Calculated properties

## In3Al2N3P2 (Cm)
DFT (r2SCAN) results
E_f: -0.45 eV per atom

## HfZr2Se3Te3, Sb substitutional on Te (site 3 of 3) in a sheet, site fraction 1/9
r²SCAN+SOC results
remark: doubtful: it includes the strain energy of another functional's geometry
energy of substitution: 1.56 eV

## ScSbSe2Te (Cm)
HSE06+D3(BJ) results
computed min. direct gap: 1.040 eV

## Pt4SSe7 (P3m1)
HSE06+D3(BJ) results
remark: doubtful: it relaxed to a cell whose proportions differ from the given one's by over 8%
N(E) within ~0.4 eV of E_F: 0.153 states/eV per atom

## Fe7Co (Fm-3m)
MACE-MPA-0 (machine-learned potential) results
atomic volume: 11.8 Å³/atom

## La4PtAu2Pb (Cm)
hybrid DFT (HSE06) results
N(E) within ~0.4 eV of E_F: 0.666 states/eV per atom

## V4WRu, slab cut parallel to the (110) plane, around 8 angstroms thick, outermost ruthenium swapped out for rhodium
DFT (r2SCAN) results
remark: doubtful: the cells may be in different spin or electronic states, so their differences needn't come from the stated change
workfunction: 4.74 eV

## lanthanum cuprate (Cmce), Sc substitutional on La, site fraction 1/8
DFT (LDA) results
remark: doubtful: it includes the strain energy of another functional's geometry
energy of substitution: 0.44 eV

## Nb4GeC2Sb (P-6m2)
DFT (PBEsol) results
remark: without LO-TO splitting
highest-frequency Γ mode without LO–TO splitting: 631 1/cm

## Co4ZnGa3(11-20) surface (R-3m), slab thickness = 8.0 Å
DFT (PBEsol) results
workfunction: 4.94 eV

## InGa4P4As (R3m)
DFT (PBEsol) results
E_f: -0.33 eV per atom

## Pt2SSe3 (Cm), sheet, 1 layer
BEEF-vdW results
remark: doubtful
ionization potential: 6.16 eV